We ran r2SCAN on the calcium pentafluoroaluminate(001) surface (No. 14) (top layer F, then F and Al) and found that its theoretical surface gap is 7.68 eV. When the (101) surface of La4N2S3 (Pnnm) (ending in S (out of LaS) over La (out of LaS) and La) is calculated with r2SCAN, the theoretical surface gap is 1.42 eV. We ran r2SCAN+rVV10 on the BiInS3(102) surface (No. 62) (top layer S, then Bi) and found that its theoretical surface gap is 1.39 eV. We ran r2SCAN on the magnesium cobalt sulfide(111) surface (No. 227) (top layer a half-occupied layer of Co, then Mg) and found that its theoretical surface gap is 0.00 eV. When the CaYCuSe2S(011) surface (No. 63) (top layer Cu, then Se) is calculated with r2SCAN, the theoretical surface gap is 0.74 eV. We ran r2SCAN on the (100) surface of Cu3N (Pm-3m) (ending in half a plane of Cu over Cu2N) and found that its theoretical surface gap is 0.00 eV. When the dithallium tritelluride(001) surface (No. 15) (top layer a half-occupied layer of Te, then Te and Tl) is calculated with r2SCAN+rVV10, the theoretical surface gap is 0.70 eV. We ran r2SCAN on the strontium magnesium tantalate(0001) surface (No. 164) (top layer a half-occupied layer of Mg, then SrO3) and found that its theoretical surface gap is 3.12 eV. We ran r2SCAN+U on the BaV2(P2O7)2(010) surface (No. 2) (top layer a half-occupied layer of Ba, then O) and found that its theoretical surface gap is 1.57 eV. When the SrCaSn(101) surface (No. 62) (top layer SrSn, then Sr) is calculated with r2SCAN, the theoretical surface gap is 0.48 eV. We ran r2SCAN+rVV10 on the Cs2Ge2Se5(110) surface (No. 15) (top layer Se, then Cs) and found that its theoretical surface gap is 1.96 eV. We ran r2SCAN+rVV10 on the magnesium amidoborane monoammoniate(110) surface (No. 14) (top layer a half-occupied layer of H, then a half-occupied layer of H, HB, 2 H (out of H2B), a half-occupied layer of N2H4, a half-occupied layer of H, a half-occupied layer of N2H4, B (out of H2B), a half-occupied layer of H, 2 H, 2 H, MgN2, a half-occupied layer of H and MgH2) and found that its theoretical surface gap is 4.57 eV. When the (10-10) surface of LaInO3 (P63cm) (ending in O over LaInO, O and LaInO3) is calculated with r2SCAN, the theoretical surface gap is 2.42 eV. When the rubidium tellurite(110) surface (No. 12) (top layer O, then Te, Rb and O) is calculated with r2SCAN, the theoretical surface gap is 3.67 eV. When the ZnSeO4·H2O(111) surface (No. 15) (top layer O, then O) is calculated with r2SCAN, the theoretical surface gap is 3.13 eV. We ran r2SCAN on the scandium oxysulfide(0001) surface (No. 194) (top layer O, then Sc) and found that its theoretical surface gap is 2.36 eV.